r2SCAN+rVV10 gives NaTlPb2Br6 (space group R3) an electrons per atom (filled shells, Tl 6s) of 2.0, a band centre from the valence band top (filled shells, Tl 6s) of -3.58 eV, an electrons per atom (filled shells, Tl 6p) of 0.8, an electrons per atom (filled shells, Pb 6s) of 2.0, a band centre from the valence band top (filled shells, Pb 6s) of -6.73 eV and an electrons per atom (filled shells, Pb 6p) of 1.4.
r²SCAN predicts that CdCu2S3SeSi (space group Cm, no. 8) has an electrons per atom (filled shells, Cu 3d) of 9.8, a band centre from the valence band top (filled shells, Cu 3d) of -1.65 eV, an electrons per atom (filled shells, Cd 4d) of 10, a band centre from the valence band top (filled shells, Cd 4d) of -8.98 eV, an electrons per atom (filled shells, Si 3p) of 2.2 and an electrons per atom (filled shells, Se 4p) of 4.8.
r2SCAN+rVV10 predicts that Ag2BaBiS4 (space group I-42m, no. 121) has an electrons per atom (filled shells, Bi 6p) of 2.2, an electrons per atom (filled shells, S 3p) of 4.9 and a band centre from the Fermi level (filled shells, S 3p) of -2.90 eV.
r²SCAN predicts that Al3MoZr4 (space group P4/mmm, no. 123) has an electrons per atom (filled shells, Zr 4d) of 3.2, a band centre from the Fermi level (filled shells, Zr 4d) of -1.89 eV, an electrons per atom (filled shells, Mo 4d) of 5.4, a band centre from the Fermi level (filled shells, Mo 4d) of -1.51 eV, an electrons per atom (filled shells, Al 3p) of 2.2 and a band centre from the Fermi level (filled shells, Al 3p) of -2.65 eV.
r²SCAN predicts that Ba3Zn5In2O11 (space group F-43m) has an electrons per atom (filled shells, In 5p) of 0.7, a band centre from the valence band top (filled shells, In 5p) of -3.00 eV, an electrons per atom (filled shells, O 2p) of 5.3 and a band centre from the valence band top (filled shells, O 2p) of -2.12 eV.
r²SCAN predicts that lithium hydrogen selenite (LiHSeO3) (space group P212121, no. 19) has an electrons per atom (filled shells, H 1s) of 0.4, a band centre from the valence band top (filled shells, H 1s) of -6.55 eV, an electrons per atom (filled shells, Se 4p) of 2.1, a band centre from the valence band top (filled shells, Se 4p) of -4.49 eV, an electrons per atom (filled shells, O 2p) of 5.0 and a band centre from the valence band top (filled shells, O 2p) of -2.52 eV.
r²SCAN gives AuMo5Ta6 (space group Immm, no. 71) an electrons per atom (filled shells, Ta 5d) of 3.9, a band centre from the Fermi level (filled shells, Ta 5d) of -2.39 eV, an electrons per atom (filled shells, Mo 4d) of 5.4, a band centre from the Fermi level (filled shells, Mo 4d) of -2.21 eV, an electrons per atom (filled shells, Au 5d) of 9.4 and a band centre from the Fermi level (filled shells, Au 5d) of -6.03 eV.
r²SCAN gives MnPt2Sr2 (space group Immm, no. 71) an electrons per atom (filled shells, Mn 3d) of 5.4, a band centre from the Fermi level (filled shells, Mn 3d) of -3.54 eV, an electrons per atom (filled shells, Pt 5d) of 9.3 and a band centre from the Fermi level (filled shells, Pt 5d) of -3.16 eV.